DFT results

compound; case; functional; remark; shortest bond from adsorbate S to surface Mo [Å]; largest change in S-H bond length on adsorption [Å]; largest change in S-C bond length on adsorption [Å]
EtSH adsorbed on bare Mo(110); coverage 0.89 per nm², intact; r2SCAN+rVV10; at best metastable, as a reacted form is lower in r2SCAN+rVV10; 2.43; 0.020; 0.019